Computed values

We ran DD-PBE0 on HSE06 geometries on a Sc–N defect pair (Sc_Hf–N_O) in monoclinic hafnia (charge +1, spin 1/2, on the O site with 3 Hf at a mean 2.08 Å, about C1 symmetry, nucleus: Hf with 7 O at 2.03 to 2.25 Å, 3.09 Å from the atom with the most spin) (remark: the isotropic part lacks core polarization) and found that its isotropic ¹⁷⁷Hf hyperfine coupling a is 26.2 MHz and its axial ¹⁷⁷Hf hyperfine coupling b (A∥ = a + 2b) is 2.54 MHz.
When W on Hf's site next to Y on Hf's site in HfZrO4 (Pc) (polar orthorhombic phase, Hf and Zr in alternate (001) planes, charge -1, spin 1, about C1 symmetry, nucleus: Hf with 7 O at 2.05 to 2.25 Å, 3.53 Å from the atom with the most spin) is calculated with r2SCAN on HSE06 geometries (remark: hardly checked against measurements for such a metal; the isotropic part lacks core polarization), the isotropic ¹⁷⁷Hf hyperfine coupling a is 4.11 MHz and the axial ¹⁷⁷Hf hyperfine coupling b (A∥ = a + 2b) is 0.27 MHz.
When a vacancy–F defect pair (V_Hf–F_O) in hafnon (hafnium orthosilicate) (charge 0, spin 1/2, about C1 symmetry, nucleus: Hf with 8 O at 1.97 to 2.39 Å, 2.39 Å from the atom with the most spin) is calculated with r2SCAN on HSE06 geometries (remark: this charge is never the stable one; the isotropic part lacks core polarization), the isotropic ¹⁷⁷Hf hyperfine coupling a is -11.0 MHz and the axial ¹⁷⁷Hf hyperfine coupling b (A∥ = a + 2b) is -0.49 MHz.